DFT results

Formula; Case; Functional; Sn-N distance to the leaving ligand in the reactant [Å]; Total Wiberg-Mayer bond order to the leaving ligand; Relaxed force constant of the bond that breaks [N/m]; Bader charge on the leaving ligand in the reactant [e]; Electronic dissociation energy to unrelaxed fragments [kJ/mol]
gas-phase reaction SnMe3(NSi2H6) → SnMe3 + NSi2H6; NSi2H6: disilylamido; PBE0-D3(BJ); 2.070; 0.72; 239; -0.63; 383
gas-phase reaction SnCl2(NHMe2) → SnCl2 + HNMe2; -; PBE0-D3(BJ); 2.360; 0.44; 83; 0.13; 127
gas-phase reaction SnH2(NHMe2) → SnH2 + HNMe2; -; PBE0-D3(BJ); 2.358; 0.44; 87; 0.11; 119
gas-phase reaction SnCl4(NCMe) → SnCl4 + MeCN; NCMe: acetonitrile; PBE0-D3(BJ); 2.517; 0.21; 17; 0.05; 56
gas-phase reaction SnF4(NCMe) → SnF4 + MeCN; NCMe: acetonitrile; PBE0-D3(BJ); 2.299; 0.33; 71; 0.11; 109
gas-phase reaction SnH3(hmds) → SnH3 + hmds; hmds: bis(trimethylsilyl)amido; PBE0-D3(BJ); 2.044; 0.80; 269; -0.56; 344
gas-phase reaction Sn(NH2)2(NMe2)2 → Sn(NH2)(NMe2)2 + NH2; -; PBE0-D3(BJ); 2.028; 0.82; 258; -0.54; 323
gas-phase reaction SnH2(py) → SnH2 + pyridine; py: pyridine; PBE0-D3(BJ); 2.349; 0.44; 82; 0.09; 106
gas-phase reaction SnMe3(NEtMe) → SnMe3 + NEtMe; -; PBE0-D3(BJ); 2.056; 0.78; 241; -0.57; 266